With DFT-PBEsol, we obtain for Cu₃Ni₃Sn₂ in Fmmm, #69 (biaxially strained by +3% in the (100) plane, cell otherwise fixed) a lowest optical phonon at the zone centre (negative if imaginary) of 40.12 cm⁻¹.

Calculations on LiNbF₆ in Fm3̄m, #225 with DFT-PBEsol yield a theoretical smallest direct gap of 5.408 eV.

With MACE-MPA-0 (machine-learned potential), we obtain for TaVNbRu in P4mm, #99 (fixed TaVMoRu cell) a lowest optical phonon at the zone centre (negative if imaginary) of 140.4 cm⁻¹.

Calculations on MgLa₂Ga₃ in P4/mmm, #123 with PET-OMat-S (machine-learned potential) yield a bulk modulus of 50 GPa.

Calculations on NbNi2 in P6/mmm with AM05 yield a density of states within about 0.2 eV of the Fermi level of 1.403 states/eV per atom and a mean Fermi velocity of 3.110 10⁵ m/s.

With DFT-HSE06, we obtain for Ta2NiAl3 in P63/mmc a density of states within about 0.4 eV of the Fermi level of 0.295 states/eV per atom.

With DFT (LDA), we obtain for PbLaAgSeTe₂ in Cmcm, #63 a hole mass (harmonic mean over directions) of 0.576 m_e.

Calculations on Ga3AlAs2Bi2 in Cmm2 (on the lattice of Ga3AlAs2Sb2) with DFT-r2SCAN yield a theoretical band gap of 0.00 eV.

With DFT (LDA), we obtain for CuPF₆ in Fm3̄m, #225 a volume of 13.0 Å³ per atom.

Calculations on thortveitite-type Sc₂Ge₂O₇ with DFT-r2SCAN yield a shortest distance from Sc to its first shell of neighbours of 2.075 Å and a longest distance from Sc to its first shell of neighbours of 2.185 Å.

With DFT-PBEsol, we obtain for Ca₂Au in I4/mmm, #139 (fixed Ca₂Rh cell) a resistivity times mean free path, ρλ (along c) of 12.08 10⁻¹⁶ Ω m².

Calculations on Na₂CdSnO₄ in I4̄, #82 with r2SCAN+D3(BJ)-ATM (remark: doubtful: it includes the strain energy of another functional's geometry) yield a formation energy of -1.62 eV per atom.

With DFT-PBEsol, we obtain for K₂SrPb₂Se₄ in C2/m, #12 a shear modulus (Hill average) of 8.53 GPa, a Young's modulus (Hill average) of 22.32 GPa, a Poisson's ratio (Hill average) of 0.308, a longitudinal speed of sound in a polycrystal of 2.443 km/s and a transverse speed of sound in a polycrystal of 1.287 km/s.

Calculations on TiNbAu in P4/nmm, #129 with DFT-HSE06 (remark: without LO-TO splitting) yield a highest zone-center phonon frequency of 258 cm⁻¹.

Calculations on LiCuSe in P6̄m2, #187 with DFT-r2SCAN yield a formation energy of -0.67 eV per atom.

With BEEF-vdW, we obtain for LiIrSe₂ in R3̄m, #166 a bulk modulus of 59 GPa.